DFT results

- amorphous In2O3-HfO2-ZrO2 (molar ratio 48.1:35.6:16.3): r2SCAN+rVV10 (remark: a learned potential made the glass) mean Born charge (Hf) 4.88 e, mean Born charge (In) 3.33 e, mean Born charge (O) -2.32 e, mean Born charge (Zr) 5.02 e
- amorphous Al2O3-HfO2-SiO2-Sc2O3 (molar ratio 20.4:39.5:33.1:7): r2SCAN+rVV10 (remark: a learned potential made the glass; this method failed its lab check; its conductivities tend to be low) Allen-Feldman thermal conductivity at 300 K 0.810 W/(m K), thermal diffusivity at 300 K 0.354 mm²/s
- amorphous Te53Sb33Ge14: r2SCAN with HSE06's shift (remark: a learned potential made the glass; this method failed a lab check: Tauc gap, between like materials) calculated Tauc gap 0.546 eV
- amorphous Al18.18O63.64Zr18.18, In-for-Al substitution (In_Al), mean over sites: DFT-HSE06 (remark: this method failed its lab check; a learned potential made the glass) effective correlation energy U (charge -1) -0.60 eV